First-principles data

Ca$_{2}$Co$_{3}$O$_{8}$ [C2/m] was studied in DFT (r2SCAN), where its density of states within about 0.4 eV of the Fermi level equals 0.277 states/eV per atom, its spin polarisation near the Fermi level equals -96.52 % and its largest spin moment on one atom equals 0.738 μB. Within DFT (PBEsol), Ta2V3W [R-3m] is found to have a density of states within about 0.4 eV of the Fermi level of 0.766 states/eV per atom. W$_{2}$TiMoTe$_{8}$ [Pmm2] was studied in r²SCAN+rVV10, where its density of states within about 0.4 eV of the Fermi level equals 0.412 states/eV per atom. Within OFR2, PdPtSn [P$\bar{6}$2m] (remark: doubtful) is found to have a density of states within about 0.4 eV of the Fermi level of 0.284 states/eV per atom. Within DFT (r2SCAN), HfTa$_{3}$C$_{2}$ [C2/m] is found to have a density of states within about 0.4 eV of the Fermi level of 0.452 states/eV per atom. Within hybrid DFT (HSE06), MoIrSi [Pnma] is found to have a density of states within about 0.4 eV of the Fermi level of 0.511 states/eV per atom. PtAu$_{2}$Zn [P4mm] was studied in DFT-LDA, where its density of states within about 0.4 eV of the Fermi level equals 0.305 states/eV per atom. Sc$_{2}$Co$_{2}$Si [C2/m] was studied in DFT (r2SCAN), where its density of states within about 0.4 eV of the Fermi level equals 0.873 states/eV per atom. Within r²SCAN+SOC, RuCu$_{3}$Al$_{8}$ [Pm$\bar{3}$m] is found to have a density of states within about 0.4 eV of the Fermi level of 0.400 states/eV per atom. Within DFT (PBEsol), a $\mathrm{Cd_{Au}}$ center in Mg$_{6}$AuZn [C2/m] (1 out of 4) is found to have a density of states within about 0.4 eV of the Fermi level of 0.356 states/eV per atom. Within DFT-LDA, Ta substituting for Mo in A15 Mo3Ge [Pm-3n] (1 in 24) is found to have a density of states within about 0.4 eV of the Fermi level of 0.502 states/eV per atom. A $\mathrm{Pd_{Ag}}$ center in AgCuAl$_{3}$ [P$\bar{3}$m1] (1 out of 8) was studied in DFT (PBEsol), where its density of states within about 0.4 eV of the Fermi level equals 0.290 states/eV per atom. W$_{3}$VS$_{5}$Se$_{3}$ [Pm] was studied in rVV10, where its density of states within about 0.4 eV of the Fermi level equals 0.318 states/eV per atom. Within hybrid DFT (HSE06), a $\mathrm{Sb_{Ge}}$ center (site 1 of 5) in VMo$_{3}$Ge$_{5}$Si$_{3}$ [Pm] (1 out of 10) is found to have a density of states within about 0.4 eV of the Fermi level of 0.155 states/eV per atom. Within r²SCAN+rVV10, Co substituting for Si in Nb5Si3 [P63/mcm] (1 in 12) is found to have a density of states within about 0.4 eV of the Fermi level of 0.657 states/eV per atom. Within rVV10, a $\mathrm{Cl_{S}}$ center in 1T-VS$_{2}$ (1 out of 18) is found to have a density of states within about 0.4 eV of the Fermi level of 0.650 states/eV per atom, a spin polarisation near the Fermi level of 7.99 %, a net spin moment of the cell of 2.191 μB and a largest spin moment on one atom of 0.446 μB.